Calculated properties

SCAN run on Mg5Ni (P-62m), neutral Mg vacancy (next to 9 Mg and 3 Ni), 36-atom cell finished: density of states within about 0.4 eV of the Fermi level = 0.463 states/eV per atom
DFT-PBEsol run on Fe₃O₄ (I4₁/amd, #141) finished: density of states within about 0.4 eV of the Fermi level = 0.861 states/eV per atom, spin polarisation near the Fermi level = -94.01 %, largest spin moment on one atom = 3.148 μB [observed: Fe3O4 (Fd-3m): ordered moment = 4 μB (powder, for Fe, 298 K, A (tetrahedral) site, room temperature uncertain)]
mBEEF run on CoNbZrSi₂ (I4̄m2, #119), Fe incorporated on the Co sublattice, 1-in-5 replacement finished: density of states within about 0.4 eV of the Fermi level = 0.561 states/eV per atom, spin polarisation near the Fermi level = 5.30 %, net spin moment of the cell = 10.64 μB, largest spin moment on one atom = 2.561 μB
AM05 run on Ni₃Pt₃Ge₄ (Amm2, #38), neutral Ge vacancy (next to 4 Ni and 4 Pt), 30 atoms/cell finished: density of states within about 0.4 eV of the Fermi level = 0.452 states/eV per atom
DFT-r2SCAN run on Pt₅W (R32, #155), neutral antisite Pt on the W sublattice, 24 atoms/cell finished: density of states within about 0.4 eV of the Fermi level = 0.902 states/eV per atom
DFT-r2SCAN run on AuPt₂Ba₆ (P3̄1m, #162), neutral Ba vacancy, 27 atoms/cell (remark: doubtful) finished: density of states within about 0.4 eV of the Fermi level = 0.624 states/eV per atom
r2SCAN+D3(BJ) run on C49 TiSi2 (Cmcm), Mo substituting for Ti, 25% Mo finished: density of states within about 0.4 eV of the Fermi level = 0.370 states/eV per atom
DFT-HSE06 run on CuS₂ (R3̄m, #166), neutral Cu vacancy, 24 atoms/cell finished: density of states within about 0.4 eV of the Fermi level = 0.346 states/eV per atom
vdW-DF2 run on Sn₂Ag₃Cu₃Sb₂ (Pm, #6) (remark: doubtful) finished: density of states within about 0.4 eV of the Fermi level = 0.463 states/eV per atom
DFT-HSE06 run on Zr₃Hf₄C₇ (Cm, #8), B incorporated on the C sublattice (site 4 of 7), 1-in-21 replacement finished: density of states within about 0.4 eV of the Fermi level = 0.127 states/eV per atom
DFT-r2SCAN run on PtU₂C₂ (I4/mmm, #139), neutral Pt vacancy, 25 atoms/cell finished: density of states within about 0.4 eV of the Fermi level = 1.101 states/eV per atom, spin polarisation near the Fermi level = 63.76 %, net spin moment of the cell = 15.82 μB, largest spin moment on one atom = 1.329 μB
DFT-r2SCAN run on Co₈MoNb₃ (Cm, #8), neutral Co vacancy (site 2 of 6), 36 atoms/cell finished: density of states within about 0.4 eV of the Fermi level = 1.360 states/eV per atom
SG4 run on Sn₈PdAgNi₄ (C2/m, #12) finished: density of states within about 0.4 eV of the Fermi level = 0.371 states/eV per atom
DFT-PBEsol run on RhCr₂N (P6̄m2, #187), neutral Cr vacancy, 36 atoms/cell finished: density of states within about 0.4 eV of the Fermi level = 0.931 states/eV per atom
r2SCAN+SOC run on MoWSTe₃ (Pm, #6) finished: density of states within about 0.4 eV of the Fermi level = 0.283 states/eV per atom
r2SCAN+SOC run on Ca5Zn3 (Fmmm) finished: density of states within about 0.4 eV of the Fermi level = 0.813 states/eV per atom